DFT results

r2SCAN gives a missing Si atom close to the HfO2/Si(001) heterointerface (8.5 Å into the Si from interface 2, the lower (001) face of Si against HfO2, at a site bonded to 4 Si) (remark: one site in one model; one charge is only metastable; a nearby site is lower; a lower state of another sort isn't counted; the same calculation in HSE06 missed its lab check) a transition level above valence band of Si (+2/+1) of -0.37 eV and a transition level above valence band of Si (-1/-2) of 0.83 eV.